periclase (MgO), Ge_Mg, charge +1, spin 1/2, about Oh symmetry, nucleus: Mg with 6 O at 2.07 to 2.13 Å, 3.01 Å from the atom with the most spin, mean of 12 alike; HSE06 (remark: this charge is never the stable one; the isotropic part lacks core polarization); ²⁵Mg A-tensor eigenvalue closest to zero: 0.26 MHz; magnesium-25 hyperfine interaction along the principal axis of second-strongest coupling: 0.47 MHz; principal value of A(²⁵Mg) with the greatest magnitude: 0.55 MHz
gaseous Pt(NH2)4F2; r²SCAN-D4//ωB97X-D3(BJ) (remark: spin-contaminated); ΔE(singlet → triplet): 24.6 kJ/mol
bare WC(0001), ending in W, ordered monolayer of the carboxylic acid C7H6O2 (R-COOH → RCOO* + ½ H2, R = phenyl), 4.55 molecules per nm², 2 per cell; optB88-vdW on rev-vdW-DF2 geometries (remark: not checked against measurements; noisy by about 0.05 eV); work function of the unfunctionalized surface: 5.10 eV
tetragonal HfSiO4 in I41/amd, (Al_Si–Y_Hf) defect complex, charge -1, spin 1/2, about Cs symmetry, nucleus: O with 1 Al at 1.79 Å, 1 Hf at 2.26 Å and 1 Y at 2.28 Å, with the most spin; DD-PBE0 on HSE06 geometries; isotropic ¹⁷O HFCC: -45.0 MHz; ¹⁷O anisotropic hfi parameter (A∥ − a)/2: -129 MHz; ¹⁷O quadrupolar coupling constant CQ: -15.5 MHz; local spin population from Voronoi analysis: 0.875 electrons
ligand detachment step from Ru(C6H6)(chd)* to chd* + Ru(C6H6)* at the Ru(10-15) surface, chd: 1,3-cyclohexadiene; harmonic transition-state theory on rev-vdW-DF2 (remark: this method missed its lab check on barriers; an adsorbate's ring lies on the surface, and has nearly left its metal; the barrier may be too low, as DFT didn't follow the whole path; DFT didn't follow the whole path); log₁₀ of the forward rate constant kf (s⁻¹) at 200 °C: 9.8; log₁₀ of the forward rate constant kf (s⁻¹) at 300 °C: 10.3; log₁₀ of the forward rate constant kf (s⁻¹) at 400 °C: 10.7
bare Cu2O(111) surface, Al atom (in CH3Al; bonded to C, and to 3 O of the surface) of reacted AlMe3 (split into CH3Al (on O), CH3 (on O) and CH3CuO (with CuO from the slab, with no bond to the surface)), coverage 0.81 per nm²; r²SCAN+rVV10 (remark: another termination may be more stable; the surface is metastable, as it has a lower form; includes a rearrangement of the slab; other products may be lower); aluminum–carbon bond length: 1.94 Å; smallest r(Al–O) to a substrate atom: 1.77 Å; Al-O bond length to surface (max): 1.80 Å; z − z(top heavy atom of the adsorbate-free surface): 1.2 Å
elementary step SiClN(C(CH3)(NCH3))(CH3)* → SiN(C(CH3)(NCH3))(CH3)* + Cl* on CoSi2(110) with mixed Co/Si termination; r²SCAN+rVV10//rev-vdW-DF2 (remark: not checked against measurements); ΔrE for separately adsorbed species: -0.45 eV
cubic AlRu in Pm-3m, pair of Ti atoms, each substituting for Al,, CsCl type structure, 108-site supercell, 3.06 Å apart, on lattice sites 2.98 Å apart, sharing 4 host neighbours; r2SCAN (remark: not checked against measurements); binding energy (positive for attraction): -0.102 eV
amorphous oxide of In and Ga in the atomic ratio 2:1, In atom (bonded to 6 O at 2.06 to 2.26 Å), defect-free, quenched sample 3; r²SCAN with semicore states (remark: such values missed their lab check, which had only other elements; a learned potential made the glass); C_Q(¹¹⁵In): -199 MHz
sulfur diffusion from below toward the Ta(110) surface, 1.6 S atoms/nm², from its most stable site 2.15 to 4.3 Å deep to that up to 2.15 Å deep; r²SCAN+rVV10 on rescaled rev-vdW-DF2 geometries (remark: not checked against measurements; the saddle leads to a state with a displaced host atom); Ea (overall, without ZPE): 1.69 eV
OSG (SiCOH) with one methyl group per Si atom (modeled as Si22C22O33H66), reaction Si-O + H2S → Si-SH + H-O of one molecule with one Si-O bond, at one 1.65 Å bond picked for a low product, with the attacked Si bonded to 3 O and 1 C, and the leaving O to 2 Si at an angle of 128° to the bond; PBE0-D3(BJ) on r²SCAN+rVV10 geometries (remark: not checked against measurements; the glass is a bond-switching model); encounter complex energy relative to the infinitely separated molecule and glass: -0.24 eV
F-terminated Si0.5Ge0.5(100)-(2×1) with one F per dimer atom, etch step (*Ge)(*Si)(*SiF)GeF + HF(g) → (*Ge)(*Si)GeF2 + *SiHF (HF breaking the Ge-Si dimer bond), at the Ge that starts bonded to F at 1.75, Si at 2.40, Si at 2.47 and Ge at 2.44 Å, whose 2.47 Å bond breaks, 1.22 nm² cell; HSE06-D3(BJ)//r²SCAN+rVV10 (remark: not checked against measurements; one random arrangement of the alloy); initial-state adsorption energy Ead (negative for binding): -0.47 eV; energy of reaction (infinitely separated reactants to product): -0.63 eV
orthorhombic Pd2Lu7Te2 in Imm2, r2SCAN structure, axes a < c < b; r²SCAN + spin-orbit coupling + Boltzmann transport with a constant relaxation time (remark: the same calculation in r2SCAN missed its lab check on Hall coefficients for a constant mean free path; so anisotropic that a polycrystal's value can lie far from the mean); ordinary low-field Hall coefficient RH for B ∥ a at 295 K (negative for electrons): -2.83 ×10⁻¹⁰ m³/C; ordinary Hall effect (OHE) coefficient in a weak b-axis magnetic field at 295 K (negative for electrons): -5.20 ×10⁻¹⁰ m³/C; low-field ordinary Hall coefficient RH at 295 K for B ∥ c: -2.88 ×10⁻¹⁰ m³/C; direction-averaged ordinary low-field Hall coefficient RH at 295 K (negative for electrons): -3.64 ×10⁻¹⁰ m³/C
amorphous oxide of In and Ga in the atomic ratio 1:2, O atom (bonded to 2 In and 1 Ga; 3.92 Å from the defect) at an O vacancy (charge +2; the missing O was bonded to 2 In and 1 Ga; nearest metals In at 1.6 Å, Ga at 2.6 Å, In at 2.6 Å, Ga at 3.1 Å and Ga at 3.6 Å); r2SCAN (remark: such values missed their lab check; a learned potential made the glass; includes a lasting rearrangement of the glass); ¹⁷O quadrupolar coupling constant C_Q: 4.10 MHz; quadrupolar asymmetry parameter ηQ: 0.30
elementary step CHCHCHCHCC* + O* → CCHCHCHCC* + OH* on Rh(100); harmonic transition-state theory on rev-vdW-DF2 (remark: this method missed its lab check on barriers); log10 k_fwd (s⁻¹ per site, unit coverages) at 200 °C: 4.1; log10 k_fwd (s⁻¹ per site, unit coverages) at 300 °C: 5.5; log10 k_fwd (s⁻¹ per site, unit coverages) at 400 °C: 6.6; log10(k_rev/s⁻¹) at 300 °C, per site at unit coverages: 3.7
monoclinic Ga2O3, (Li_Ga–S_O) defect complex, charge -1, spin 1/2, on the Ga site with 4 O at a mean 1.84 Å and the O site with 3 Ga at a mean 1.91 Å, about Cs symmetry, nucleus: O with 4 Ga at 1.87 to 2.09 Å, 3.03 Å from the atom with the most spin, mean of 2 alike; HSE06 (remark: this charge is never the stable one); l = 1 component of the spin population in the atom's PAW sphere: 0.018 electrons
monoclinic ZrO2 in P21/c, Co on Zr's site, charge -2, spin 3/2, about C1 symmetry, nucleus: O with 3 Zr at 2.11 to 2.21 Å and 1 Co at 2.23 Å, 2.23 Å from the atom with the most spin; DD-PBE0 on HSE06 geometries; isotropic ¹⁷O HFCC: -9.47 MHz; ¹⁷O anisotropic hfi parameter (A∥ − a)/2: -2.02 MHz; ¹⁷O quadrupolar coupling constant CQ: -0.72 MHz; local spin population from Voronoi analysis: 0.025 electrons
reaction Co(Me-amd)2* + H* → Co(Me-amd)* + HMe-amd* on Co/Si-terminated CoSi(100) precovered with 10.2 H per nm², 1.56 nm² cell, HMe-amd: N,N'-dimethylacetamidine, Me-amd: N,N'-dimethylacetamidinate; rev-vdW-DF2 (remark: this method missed its lab check on clean surfaces' barriers; the clean surface was searched harder than the layer; DFT didn't follow the whole path; the clean surface's cell may differ in width; it binds differently on the clean surface); transition-state energy relative to that on the clean surface, both referenced to the gas phase: 1.83 eV
hydroxylated α-Al2O3(0001), with 15.3 bridging OH per nm², then modified (added HF: 0.7 per nm²), recoil ejection of F from the surface, kick along the outward normal to the F atom, which has 2 F-Al bonds to the surface and lies 3.22 Å below the highest atom, 1.37 nm² cell at 0 K, one trajectory after a recoil of 9.583 eV; r²SCAN molecular dynamics; restoring force on F at 5.55 fs: 2.67 eV/Å; restoring force on F at 11.52 fs: 2.40 eV/Å; restoring force on F at 16.9 fs: 1.89 eV/Å; restoring force on F at 23.86 fs: 1.49 eV/Å; restoring force on F at 30.07 fs: 1.21 eV/Å; restoring force on F at 37.98 fs: 0.82 eV/Å
N on O's site near the interface of amorphous HfO2 on amorphous InGaZn4O7, 2.9 Å into the amorphous InGaZn4O7 from interface 2, at a site bonded to 1 Ga + 3 Zn; HSE06 (remark: one site in one model; one charge is only metastable; the glass itself may hold the carrier; includes a wider rearrangement of the stack; not converged with the cell's size; its depth differs with its charge; this method missed its lab check; includes rebonding); vertical trap level ET − EV(a-InGaZn4O7) for charge +2 → +3: 0.19 eV; E(q = +3, geometry of q = +2) − E(q = +3, relaxed geometry): 2.40 eV; mass-weighted structural difference between the equilibrium geometries in charge states +3 and +2: 24.3 amu^½ Å
reaction in which H2O2 in water oxidizes the germanium–silicon bond of the SiGe model cluster GeH2F-SiH3, 3 further explicit waters, etchant at 1 mol/L, an alternative to the lowest path found, multistep oxidation; ωB97M-V/SMD//B3LYP-D4 (remark: this method missed its lab check; ωB97M-V's barriers for Ge and SiGe are far above those from measured etch rates); activation free energy at 25 °C (largest rise from the reactants or any earlier minimum): 109.5 kJ/mol
gas-phase dissociative ionization e⁻ + CoF(iPr-amd) → Co(iPr-amd)⁺ + F + 2 e⁻, iPr-amd: N,N'-diisopropylacetamidinato; B2GP-PLYP-D3(BJ)//ωB97X-D3(BJ) (remark: not checked against measurements); thermochemical threshold at 0 K: 11.46 eV
hexagonal MoP in P-6m2, free-standing (11-20) slab, 1.13 nm thick,, 7 atomic layers, with 5.6 O atoms/nm² adsorbed in an ordered layer on the top face; RPBE on rescaled r²SCAN geometries (remark: functionals differ widely on its moments); maximum atomic magnetic moment: 0.00 μ_B
w-AlN, (B_Al–Ga_Al) defect complex, charge +1, C1 symmetry; RPBE at r²SCAN's lattice; average distance between the defect B atom and 3 neighboring N atoms: 1.528 Å
Y-doped β-Ga2O3 (C2/m, 8.33% of Ga sites substituted, 3.2×10²¹ cm⁻³), periodic array of neutral dopants, site beside 6 O, at the undoped r2SCAN lattice, no spin-orbit coupling; LAK on r²SCAN geometries (remark: not checked against measurements); ΔEV on doping (host-core aligned): -0.054 eV; VBM spectral weight: 87 %; Y share of the VB edge: 0.7 %; doping-induced conduction band edge shift (aligned at the host cores): 0.278 eV; unfolded weight at the conduction band edge Ec: 87 %; Y share of the CB edge: 2.0 %
ferroelectric NbLiO3, Sr_Li; r2SCAN; number of unpaired electrons in the +1 charge state: 0.0; number of unpaired electrons in the 0 charge state: 1
rhombohedral LaAlO3 in R-3c, interstitial H next to interstitial H, charge 0, atom: Al with 6 O at 1.90 to 1.93 Å, 2.4 Å from the defect; PBEsol ΔSCF on r²SCAN geometries (remark: such values missed their lab check, which had only other elements); ΔEB(Al 2p) relative to the perfect crystal: 0.09 eV
breakdown of CH3CO already adsorbed on iridium (100) into CH3* and CO*; harmonic transition-state theory on r²SCAN+rVV10//rev-vdW-DF2 (remark: the same calculation in rev-vdW-DF2 missed its lab check on barriers); log₁₀ of the forward rate constant kf (s⁻¹) at 200 °C: 0.3; log₁₀ of the forward rate constant kf (s⁻¹) at 300 °C: 2.5; log₁₀ of the forward rate constant kf (s⁻¹) at 400 °C: 4.2; log10(k_rev/s⁻¹) at 300 °C, per site at unit coverages: -4.1
amorphous oxide of In and Ga in the atomic ratio 1:5, O atom (bonded to 3 Ga; 3.53 Å from the defect) at interstitial H (charge -1; as a hydroxyl; nearest metals Ga at 2.2 Å, Ga at 2.3 Å, Ga at 2.3 Å, Ga at 2.6 Å and Ga at 2.7 Å); LAK on r²SCAN geometries (remark: such values missed their lab check; a learned potential made the glass; metals trap two of the electrons, and in HSE06 such forms are almost never as stable as charge +1; includes a lasting rearrangement of the glass); ¹⁷O quadrupolar coupling constant C_Q: 4.63 MHz
breaking of the Mo-O bond in a cluster model of MoO3, MoO2(OH)-OMoO2OH, on reaction with HF2⁻ in the aqueous phase, 2 further explicit waters, etchant at 1 mol/L, a path on which the metal first binds the new group; r²SCAN-D4/SMD//B3LYP-D4 (remark: this method missed its lab check; includes the metal's uptake of water; the metal may hold too few waters; forms with a further bridge, which can be much lower, were left out); Gibbs free energy of the reactant complex relative to the separated reactants at 25 °C: -28.7 kJ/mol; relative Gibbs energy of TS1 (Mo-F formation, 25 °C, separated reactants taken as zero): -20.4 kJ/mol; ΔG(INT1) at 25 °C relative to separated reactants (scissile bond intact, incoming non-water ligand coordinated to the metal): -49.1 kJ/mol; relative Gibbs energy of TS2 (Mo-F formation and H transfer, 25 °C, separated reactants = 0): -38.4 kJ/mol; ΔG of the second intermediate vs. separated reactants (bond intact, new ligand other than H2O on the metal, 25 °C): -49.0 kJ/mol; Gibbs energy ΔG of transition state 3 (hydrogen transfer step) with respect to infinitely separated reactants at 25 °C: -39.9 kJ/mol
an N vacancy near the interface of pseudomorphic Al0.5Ga0.5N on GaN(0001), 6.1 Å into the GaN from interface 2, the N face, (000-1), of GaN against Al0.5Ga0.5N, at a site bonded to 4 Ga; HISS (remark: one site in one model; the same calculation in HSE06 missed its lab check); (+3/+1) charge transition level above the VBM of GaN: 0.89 eV; (+1/0) charge transition level above the VBM of GaN: 3.61 eV; (0/-1) charge transition level above the VBM of GaN: 3.66 eV
β-Si3N4(0001) with 6.0 NH2 and 6.0 NH per nm², band of the antisymmetric Si-N stretch of NH bonded to two Si (one mode per cell) at the reacting site after the step N-H* + SiHCl3 → N-SiHCl2* + HCl, 1.5 nm² cell; PBEsol (remark: not checked against measurements; the product may have lower forms); out-of-plane IR intensity per cell: 77 km/mol